Computed values

monoclinic Ce$_2$AlVO$_6$ in P2$_1$/c, No. 14 / r2SCAN+U / density 6.60 g/cm³ / formation energy with respect to competing phases 12 meV atom⁻¹
tetragonal NaAgGa$_2$O$_4$ in I$\bar{4}$, No. 82 / r²SCAN / density 5.24 g/cm³ / formation energy with respect to competing phases 49 meV atom⁻¹ / E$_{coh}$ per atom 4.32 eV per atom